formula	symmetry	system	functional	remark	result	experiment
NbRu₃	P4/mmm, #123	substitutional Co on the Ru site (site 2 of 2), 1-in-24 doping, with -1.6% equibiaxial strain parallel to (001)	DFT (r2SCAN)	-	electronic density of states near the Fermi level (within about 0.4 eV) 1.029 states/eV per atom	-
Hf2Zr2C3	R3m	neutral C vacancy (site 2 of 3), 28-atom cell	WC	-	electronic density of states near the Fermi level (within about 0.4 eV) 0.442 states/eV per atom	-
CdI2-type SnSe₂	-	-	hybrid DFT (HSE06)	-	theoretical lowest direct band-gap energy E_dir 1.524 eV	smallest direct gap = 1.97 eV (CdI2 type, single crystal, 77 K, allowed direct transitions, optical absorption edge)
TiCoSi	Pnma, #62	(100) surface, 6.1 Å thick film	DFT (PBE)	-	mean nearest-neighbour distance 2.306 Å; slab thickness between the outermost nuclei 5.804 Å; shortest nearest-neighbor distance 2.190 Å	-
Mg₃P₂	P3̄m1, #164	-	DFT (PBEsol)	-	cell parameter a 4.137 Å; cell parameter along the c axis 6.481 Å; calculated density 2.332 g/cm³; mean nearest-neighbour distance 2.579 Å; shortest nearest-neighbor distance 2.518 Å	Mg3P2 (Ia-3): density = 2.055 g/cm³
BiCrS₂Br₂	Pmm2, #25	two-dimensional crystal, layer number N = 1	DFT-LDA	-	theoretical VBM–CBM gap 0.0 eV	-
Hf₂Si₃GeN₈	Cm, #8	-	DFT (PBEsol)	doubtful	ΔHf -1.0 eV atom⁻¹	-
Ge2STe	Pm	neutral Ge interstitial, 32-atom cell, from the pure elements	SevenNet-0 (machine-learned potential)	-	E_form 0.6 eV	-